Q: What does r2SCAN meta-GGA give for La2NSeF [P2_1/m, monoclinic]?
A: The bulk modulus is 66 GPa.

Q: What does r2SCAN meta-GGA give for the MnMoN2(114) surface [Pbcm, orthorhombic]?
A: The surface energy is 2.27 J/m2.

Q: What does r2SCAN+rVV10 give for RbAl5CSe6 [F-43m]?
A: The magnetic moment is 0.00 μB/atom.

Task: estimate the r2SCAN meta-GGA result for BeB2O4 [Cc, monoclinic].
Answer: magnetic moment 0.00 μB/atom

Q: What does r2SCAN+U give for MgV2O5 [Cmcm]?
A: The bulk modulus is 111 GPa.

Task: estimate the r2SCAN meta-GGA result for the IrPd6Au2Zn9(100) surface [Cmmm, orthorhombic].
Answer: surface energy 1.38 J/m2

Task: estimate the the study of doping limits (r2SCAN+rVV10, against HSE06's band edges) result for thallium indium diselenide (TlInSe2) [P6_3/mmc, hexagonal].
Answer: p-type doping limit above the valence-band top -0.61 eV and n-type doping limit below the conduction-band bottom -0.68 eV

Q: What does r2SCAN meta-GGA give for Ta2Co3Al [R-3m, rhombohedral]?
A: The mean energy of a set of vacancies is 2.49 eV.

Task: estimate the r2SCAN+rVV10 result for BeSiB2As4 [I-4, tetragonal].
Answer: volume 16.1 Å³/atom

Task: estimate the HSE06 hybrid DFT result for Zn5OF4 [I4_1/amd, tetragonal].
Answer: computed least direct gap 1.61 eV

Q: What does r2SCAN meta-GGA give for Na6LaSb3 [R-3m]?
A: The bulk modulus is 32 GPa.

Task: estimate the r2SCAN+U result for Cu3Mn2Ta2O12 [Pn-3, cubic].
Answer: largest atomic moment 2.58 μB, magnetisation 0.18 T and lead of parallel spins over the best other order -69 meV per magnetic atom

Task: estimate the r2SCAN meta-GGA result for CeTi14Sn4TcO40 [P1, triclinic].
Answer: density 5.06 g/cm³ and energy above competing phases 47 meV/atom

Q: What does r2SCAN, against HSE06's band edges give for H in an interstitial position (H_i) in KBa3Sb2BO3 [P-6m2, hexagonal]?
A: The defect's donor level, below the conduction-band bottom is 0.54 eV, the defect's deepest level, from the nearer band edge is 0.54 eV and the formation energy of interstitial H⁺ at the valence-band top is 0.78 eV.

Task: estimate the r2SCAN meta-GGA result for the full-Heusler MnCo2As(110) surface.
Answer: surface energy 1.59 J/m2

Q: What does r2SCAN meta-GGA give for Ba9Ge3N10 [P6_3/m, hexagonal]?
A: The density is 5.51 g/cm³, the energy above competing phases is 56 meV/atom and the cohesive energy is 4.19 eV/atom.

Q: What does r2SCAN meta-GGA give for Bi3Ir3O11 [Pn-3]?
A: The formation energy is -1.10 eV/atom.

Q: What does DD-r2SCANH with spin-orbit coupling give for Ba2MgH6 [P-3m1, trigonal]?
A: The excess of the least direct gap over the band gap by DD-r2SCANH is 0.10 eV.

Q: What does r2SCAN+rVV10 give for Cs3SeS4 [P-1, triclinic]?
A: The shear modulus is 5 GPa and the Young's modulus is 14 GPa.

Q: What does r2SCAN meta-GGA give for Ti2Mo2MnAlSi2 [I4/m, tetragonal]?
A: The largest atomic moment is 2.89 μB, the magnetisation is 0.00 T, the size of the spin polarisation at Fermi level is 0.00 % and the lead of parallel spins over the best other order is -27 meV per magnetic atom.

Q: What does r2SCAN+rVV10 give for Pd6Ge2Te [P-62m]?
A: The density is 10.57 g/cm³, the energy above competing phases is 35 meV/atom, the cohesive energy is 4.59 eV/atom and the states at Fermi level is 0.43 per eV per atom.

Task: estimate the the study of a defect (r2SCAN, against HSE06's band edges) result for a P-on-S substitution (P_S) in MgCdBe2S4 [C222_1, orthorhombic].
Answer: defect's formation energy in mid-gap, under the growth that favours it 1.24 eV

Q: What does HSE06 hybrid DFT give for HgBeSe2 [I-42d, tetragonal]?
A: The computed band gap is 1.86 eV.

Q: What does r2SCAN meta-GGA give for silicon dioxide (SiO2) [I4_1/amd, tetragonal]?
A: The shear modulus is 19 GPa and the Young's modulus is 52 GPa.
Measurements on SiO2 (amorphous) find a Young's modulus of 73 GPa (bulk). Measurements on SiO2 (amorphous, vitreous) find a shear modulus of 31 GPa (298 K).